Computed values

* amorphous In-Ga-Zn oxide (In:Ga:Zn = 5:1:3), In atom (bonded to 6 O; 2.79 Å from the defect) at interstitial H (charge +1; as a hydroxyl; nearest metals Zn at 2.6 Å, In at 2.8 Å, Zn at 2.8 Å, In at 2.9 Å and Ga at 3.0 Å): DFT (r2SCAN) (remark: such values missed their lab check, which had only other elements; a learned potential made the glass; includes a lasting rearrangement of the glass) C_Q (e²qQ/h) of ¹¹⁵In 250 MHz, electric-field-gradient (EFG) asymmetry η 0.35
* amorphous InGaZnO4, In atom (bonded to 5 O; 3.82 Å from the defect) at interstitial H (charge +1; as a hydroxyl; nearest metals Zn at 2.3 Å, Zn at 2.3 Å, Zn at 2.5 Å, In at 2.6 Å and Ga at 2.9 Å): LAK on r2SCAN geometries (remark: such values missed their lab check, which had only other elements; a learned potential made the glass) C_Q (e²qQ/h) of ¹¹⁵In -184 MHz
* amorphous indium gallium zinc oxide with an atomic ratio of In:Ga:Zn = 2:1:2, In atom (with a share of the trapped electrons; neighbours O at 2.16, 2.17, 2.20 and 2.25 Å; H at 2.32 Å; nearest metal In at 2.88 Å; 2.04 Å from the defect) at an O vacancy holding one H (charge -1; as H on metal; the missing O was bonded to 2 In, 1 Ga and 1 Zn; nearest metals Zn at 1.9 Å, In at 2.0 Å, In at 2.5 Å, Ga at 2.6 Å and Zn at 3.2 Å): HSE06 on r2SCAN geometries (remark: such values missed their lab check, which had only other elements; a learned potential made the glass; metals trap two of the electrons, and in HSE06 such forms are almost never as stable as charge +1) C_Q (e²qQ/h) of ¹¹⁵In 266 MHz, electric-field-gradient (EFG) asymmetry η 0.38
* amorphous In-Ga-Zn oxide (In:Ga:Zn = 3:2:1), In atom (bonded to 6 O; 2.76 Å from the defect) at interstitial H (charge +1; as a hydroxyl; nearest metals Ga at 2.4 Å, Ga at 2.7 Å, In at 2.8 Å, Ga at 3.1 Å and Ga at 3.4 Å): LAK on r2SCAN geometries (remark: such values missed their lab check, which had only other elements; a learned potential made the glass; the sign means little, as η is near 1) C_Q (e²qQ/h) of ¹¹⁵In 125 MHz
* amorphous In-Ga-Zn oxide (In:Ga:Zn = 4:2:3), In atom (bonded to 6 O; 2.34 Å from the defect) at interstitial H (charge -1; as a hydroxyl; nearest metals In at 2.3 Å, Zn at 2.5 Å, In at 2.6 Å, Zn at 2.8 Å and In at 2.9 Å): DFT (r2SCAN) (remark: such values missed their lab check, which had only other elements; a learned potential made the glass; metals trap two of the electrons, and in HSE06 such forms are almost never as stable as charge +1; includes a lasting rearrangement of the glass) C_Q (e²qQ/h) of ¹¹⁵In 189 MHz, electric-field-gradient (EFG) asymmetry η 0.63
* amorphous indium gallium zinc oxide with an atomic ratio of In:Ga:Zn = 4:1:1, In atom (bonded to 5 O; 3.99 Å from the defect) at an O vacancy holding one H (charge -1; as H on metal; the missing O was bonded to 2 In, 1 Ga and 1 Zn; nearest metals Zn at 1.8 Å, In at 1.8 Å, Zn at 2.5 Å, In at 2.7 Å and In at 3.5 Å): DFT (r2SCAN) (remark: such values missed their lab check, which had only other elements; a learned potential made the glass; it may ionize in a larger cell; metals trap two of the electrons, and in HSE06 such forms are almost never as stable as charge +1) C_Q (e²qQ/h) of ¹¹⁵In -258 MHz, electric-field-gradient (EFG) asymmetry η 0.86
* a-InGaO (In:Ga = 3:1), In atom (bonded to 5 O; 3.71 Å from the defect) at an O vacancy holding one H (charge +1; as H on metal; the missing O was bonded to 3 In; nearest metals In at 2.0 Å, In at 2.1 Å, In at 2.2 Å, In at 3.7 Å and In at 3.7 Å): LAK on r2SCAN geometries (remark: such values missed their lab check, which had only other elements; a learned potential made the glass) C_Q (e²qQ/h) of ¹¹⁵In 145 MHz
* amorphous In-Ga-Zn oxide (In:Ga:Zn = 10:1:1), In atom (bonded to 5 O at 2.04 to 2.22 Å), defect-free, quenched sample 4: DFT (r2SCAN) (remark: such values missed their lab check, which had only other elements; a learned potential made the glass; the sign means little, as η is near 1) C_Q (e²qQ/h) of ¹¹⁵In 142 MHz, electric-field-gradient (EFG) asymmetry η 0.99
* amorphous indium gallium zinc oxide with an atomic ratio of In:Ga:Zn = 1:3:2, In atom (bonded to 6 O at 2.06 to 2.43 Å), quenched, defect-free, sample ID 4: r2SCAN with semicore states (remark: such values missed their lab check, which had only other elements; a learned potential made the glass) C_Q (e²qQ/h) of ¹¹⁵In -297 MHz
* amorphous indium gallium zinc oxide with an atomic ratio of In:Ga:Zn = 2:1:1, In atom (bonded to 5 O and 1 H; to 6 O without the defect; 2.15 Å from the defect) at an O vacancy holding two H (charge +2; as one H on metal and a hydroxyl; the missing O was bonded to 1 In, 1 Ga and 1 Zn; nearest metals Ga at 1.8 Å, Zn at 2.1 Å, In at 2.1 Å, Ga at 3.0 Å and Zn at 3.6 Å): HSE06 on r2SCAN geometries (remark: such values missed their lab check, which had only other elements; a learned potential made the glass; includes a lasting rearrangement of the glass) C_Q (e²qQ/h) of ¹¹⁵In -269 MHz
* amorphous indium gallium zinc oxide with an atomic ratio of In:Ga:Zn = 3:1:2, In atom (bonded to 5 O at 2.04 to 2.26 Å), quenched, defect-free, sample ID 6: LAK on r2SCAN geometries (remark: such values missed their lab check, which had only other elements; a learned potential made the glass) C_Q (e²qQ/h) of ¹¹⁵In 161 MHz
* In2O3 in the amorphous phase, In atom (bonded to 5 O at 2.05 to 2.32 Å), quenched, defect-free, sample ID 2: DFT (r2SCAN) (remark: such values missed their lab check, which had only other elements; a learned potential made the glass; the sign means little, as η is near 1) C_Q (e²qQ/h) of ¹¹⁵In 313 MHz, electric-field-gradient (EFG) asymmetry η 0.91
* a-InZnO (In:Zn = 5:1), In atom (bonded to 6 O at 2.12 to 2.39 Å), quenched, defect-free, sample ID 2: DFT (r2SCAN) (remark: such values missed their lab check, which had only other elements; a learned potential made the glass) C_Q (e²qQ/h) of ¹¹⁵In 222 MHz, electric-field-gradient (EFG) asymmetry η 0.38
* a-InZnO (In:Zn = 1:2), In atom (bonded to 5 O; to 6 O without the defect; 3.19 Å from the defect) at an O vacancy (charge 0; the missing O was bonded to 3 In and 1 Zn; nearest metals In at 1.2 Å, Zn at 2.1 Å, In at 2.3 Å, In at 3.1 Å and In at 3.2 Å): LAK on r2SCAN geometries (remark: such values missed their lab check, which had only other elements; a learned potential made the glass; the structure isn't a minimum in HSE06) C_Q (e²qQ/h) of ¹¹⁵In 246 MHz
* a-InGaO (In:Ga = 1:1), In atom (bonded to 5 O and 1 H; to 6 O without the defect; 2.05 Å from the defect) at an O vacancy holding one H (charge -1; as H on metal; the missing O was bonded to 4 In; nearest metals In at 2.1 Å, In at 2.3 Å, In at 2.3 Å, In at 2.6 Å and Ga at 3.1 Å): HSE06 on r2SCAN geometries (remark: such values missed their lab check, which had only other elements; a learned potential made the glass; it may ionize in a larger cell; metals trap two of the electrons, and in HSE06 such forms are almost never as stable as charge +1) C_Q (e²qQ/h) of ¹¹⁵In 204 MHz
* amorphous indium gallium zinc oxide with an atomic ratio of In:Ga:Zn = 5:1:6, In atom (bonded to 5 O; 3.59 Å from the defect) at an O vacancy holding one H (charge -1; as H on metal; the missing O was bonded to 1 In and 3 Zn; nearest metals Zn at 1.6 Å, Zn at 1.8 Å, In at 2.0 Å, Zn at 2.2 Å and Zn at 3.1 Å): LAK on r2SCAN geometries (remark: such values missed their lab check, which had only other elements; a learned potential made the glass; it may ionize in a larger cell; metals trap two of the electrons, and in HSE06 such forms are almost never as stable as charge +1) C_Q (e²qQ/h) of ¹¹⁵In -208 MHz